glassy Ga₂O₃, O atom (bonded to 4 Ga; 2.95 Å from the defect) at an O vacancy holding one H (charge +1; as H on metal; the missing O was bonded to 3 Ga; nearest metals Ga at 1.7 Å, Ga at 1.9 Å, Ga at 2.5 Å, Ga at 3.1 Å and Ga at 3.5 Å) by r2SCAN (remark: such values missed their lab check; a learned potential made the glass) => ¹⁷O C_Q 2.55 MHz, electric field gradient asymmetry parameter 0.10
ionizing collision of an electron with a free CHFI₂ molecule producing CFI₂ + H⁺ + 2e by CCSD(T)//ωB97X-D3(BJ) => thermochemical onset at 0 K 17.61 eV
As-doped oxide etching by H₃PO₄(aq) (cluster SiF₃-OAs(OH)₂, Si-O bond broken), with 3 extra explicit water molecules and 1 M etchant, via an associative route other than the lowest route identified by ωB97M-V/C-PCM//B3LYP-D4 (remark: this method missed its lab check) => free energy of activation ΔG_act (25 °C, max. rise from reactants or any prior minimum) 78.5 kJ/mol
pristine TiN(100), H2O adsorbed on a full inhibitor layer of acetic acid (bound by AcOH → C2H3O2* + ½ H2; 5.6 per nm²), lateral cell area 1.78 nm², under 10 Pa of gas by transition-state theory on optB88-vdW//r2SCAN+rVV10 (remark: r2SCAN+rVV10 missed its lab check on layers' densities and losses) => log10 of the equilibrium site occupancy (fraction of sites) by the intact molecule at 250 °C, neglecting reactions -5.3
oxygen vacancy in amorphous InGaZnO₄ (cooling rate 270 K/ps), sample #8, 168 atoms by DD-PBE0 + transition-state theory with r2SCAN prefactors (remark: a learned potential made the glass; not checked against measurements; corrected for the glass's own relaxation) => Arrhenius Ea of defect diffusivity D, charge +2, 100–400 °C 1.27 eV, log10 of the Arrhenius prefactor of the diffusivity in cm²/s for charge +2 between 100 and 400 °C -2.0
amorphous indium gallium zinc oxide with an atomic ratio of In:Ga:Zn = 5:1:6, O atom (bonded to 2 In and 2 Zn; to 1 In and 2 Zn without the defect; 2.80 Å from the defect) at interstitial H (charge -1; as H on metal; nearest metals In at 1.8 Å, Zn at 2.2 Å, Zn at 2.5 Å, Zn at 3.2 Å and In at 3.3 Å) by r2SCAN (remark: such values missed their lab check; a learned potential made the glass; usually not the lowest form at this charge) => ¹⁷O C_Q 2.85 MHz, electric field gradient asymmetry parameter 0.72
the gas-phase dissociative electron attachment e⁻ + GeClBr3 → GeBr3 + Cl⁻ by r2SCAN-D4//ωB97X-D3(BJ) (remark: not checked against measurements) => thermochemical onset at 0 K -0.03 eV
clean ruthenium (0001) surface, reaction Ru(cymene)(chd) → C16H21Ru* + H* (by C-H scission; Ru(cymene)(chd) = (1,3-cyclohexadiene)(p-cymene)ruthenium) at a full inhibitor layer of acetylacetone (enol) (bound by Hacac → C5H7O2* + ½ H2; 2.5 per nm²), lateral cell area 1.57 nm², under 10 Pa of gas by transition-state theory on optB88-vdW//r2SCAN+rVV10 (remark: not checked against measurements; a spectator ligand has slipped on or left its metal; other bonds change too; the inhibitors move aside, over an unknown barrier; with estimated vibrations) => common logarithm of the rate coefficient for the reverse process (per second) at 250 °C -0.1
amorphous In-Ga oxide (In:Ga = 1:2), Ga atom (neighbours O at 1.88, 1.94, 2.11 and 2.12 Å; nearest metal Ga at 2.87 Å; 1.88 Å from the defect) with the most spin in its sphere at an O vacancy (charge +1; the missing O was bonded to 2 In and 1 Ga; nearest metals Ga at 1.9 Å, In at 2.7 Å, Ga at 3.0 Å, Ga at 3.2 Å and In at 3.2 Å) by HSE06 on r2SCAN geometries (remark: a learned potential made the glass; it may ionize in a larger cell; this form is never the stable one in HSE06) => s-channel spin population in the atom's projector augmented-wave sphere 0.206 electrons, spin-up minus spin-down p occupancy of the atom's PAW sphere 0.117 electrons, d-orbital spin population in the atom's PAW sphere 0.000 electrons
SiO₂/4H-SiC structure with polar interfaces, C atom (bonded to 4 Si at 1.86 to 1.90 Å; 3.1 Å from the defect's centre; 6.4 Å into the 4H-SiC from the interface at the Si face (0001) of 4H-SiC) at Si on C's site (charge 0; 6.4 Å into the 4H-SiC from the interface at the Si face (0001) of 4H-SiC) in a stack by HSE06 (remark: one small model of the interface) => q_C (IAO, ground state) -1.04 e
amorphous InZnO_x (In/Zn = 1/1), In atom (bonded to 5 O; 3.76 Å from the defect) at an O vacancy holding two H (charge +2; as one H on metal and a hydroxyl; the missing O was bonded to 4 In; nearest metals In at 2.0 Å, In at 2.1 Å, In at 2.4 Å, In at 2.6 Å and In at 3.5 Å) by r2SCAN (remark: not checked against measurements; a learned potential made the glass; without the cell's charged background, about 0.2 eV higher per unit of positive charge; with the core hole its sign may differ) => ΔEB(In 1s, initial state) with respect to the pristine-film In average 0.47 eV, In 1s binding energy shift in the initial-state approximation, relative to the same atom without the defect 0.14 eV
interstitial H in amorphous In-Ga-Zn oxide (In:Ga:Zn = 10:1:1), mean over sites by r2SCAN + transition-state theory (remark: a learned potential made the glass; not checked against measurements) => order of magnitude (log10) of the per-second rate at which the proton moves to another O by its lowest-barrier hop at 100 °C, charge state +1 5.2, order of magnitude (log10) of the per-second rate at which the proton moves to another O by its lowest-barrier hop at 250 °C, charge state +1 7.4, order of magnitude (log10) of the per-second rate at which the proton moves to another O by its lowest-barrier hop at 400 °C, charge state +1 8.7